Calculated properties

We ran HSE06+BSE on BTe in P-3m1 and found that its R at 589 nm is 29.57 % and its index of refraction at 589 nm is 3.384.

We ran DFT-LDA on tantalum phosphide in I4_1md (+3% isotropic strain within the (100) plane) and found that its R at 589 nm is 46.72 %, its index of refraction at 589 nm is 3.905, its k (589 nm) is 2.293, its index of refraction at 193 nm is 2.450 and its k (193 nm) is 2.578.